| Crystal | Space group | Case | Method | Remark | Result |
|---|---|---|---|---|---|
| tetragonal SrTiO3 | - | V_Ti center | HSE06 hybrid DFT | further charges may be stable; By its imaginary polar vibration the perfect crystal would distort at 0 K, and these numbers are for the undistorted form | transition level (+2/0) above Ev 1.14 eV; transition level (+2/0) below Ec 2.24 eV; transition level (0/-4) above Ev 1.16 eV; transition level (0/-4) below Ec 2.23 eV |
| GdTi0.5Cr0.5O3 | Pnma | random alloy | r2SCAN+U | - | average Ti–O bond length 2.04 angstrom; average Cr–O bond length 2.00 angstrom |
| NaLuS2 | R-3m | (10-14) surface, S-terminated, with NaLu beneath | r2SCAN meta-GGA | - | shift of the outer S atoms toward the vacuum, relative to the slab midplane 0.05 angstrom |
| Zr3TiS8 | R-3m | - | r2SCAN+rVV10 | - | layer thickness d (between outermost atomic centres) 2.93 angstrom; single-layer strain on separation from the parent crystal 0.0 %; layer-to-layer distance in the crystal 5.97 angstrom; closest interlayer contact distance 3.69 angstrom |
| La2Bi0.267Te0.733O2 | I4/mmm | random substitutional alloy | HSE06 hybrid DFT | - | theoretical band-gap energy 0.87 eV |
| Sr2YTaO6 | I4/m | (110) surface, O-terminated, with 2 Sr beneath, from the bulk band edges | HSE06 hybrid DFT | - | electron affinity (EA) 0.04 eV |
| CrTeCl | P3m1 | - | r2SCAN+rVV10 | - | magnitude of the Cr spin magnetic moment with spin-orbit coupling 3.10 Bohr magnetons; magnitude of the Te spin magnetic moment with spin-orbit coupling 0.23 Bohr magnetons |
| Cu2GaAlTe4 | I-4 | N_Te center, Δμ at the growth limit of lowest defect ΔHf | r2SCAN+rVV10 with HSE06 band edges | - | defect formation enthalpy with the Fermi energy at midgap 2.88 eV |
| ferroelectric orthorhombic ZrO2 | - | Er_Zr center | r2SCAN with HSE06 band edges | - | ZPL energy for electron capture by the 0 charge state 4.76 eV; Franck-Condon shift dFC for capture of an electron by a center of charge 0 1.04 eV; mean phonon energy of the q → q − 1 electron-capture transition with q = 0 53 meV; Huang–Rhys factor S (lower bound, electron capture, q = 0) 19.6; classical electron capture barrier ΔEb (initial charge 0) 3.33 eV; emission peak energy for radiative electron capture in charge state 0 3.72 eV |
| C8H6Br2Cl2CuN4 | P21/c | (011) surface, ending in Cl over N, half a plane of C2H2, C, Cl and C | r2SCAN+rVV10 | - | atom-projected moment m of the Cu atoms closest to the surface 0.56 Bohr magnetons |
| Sr3CaHf4O12 | Pm | Li_Ca center | DD-RSH-CAM | - | donor level (+1/0) above Ev 1.64 eV; donor level (+1/0) below Ec 5.66 eV; acceptor level (0/-1) above Ev 1.91 eV; acceptor level (0/-1) below Ec 5.39 eV |
| melilite-type Sr2CoGe2O7 | - | (100) surface, terminated by half a plane of CoO, with O beneath, from the bulk band edges | r2SCAN+U | - | IP 5.12 eV |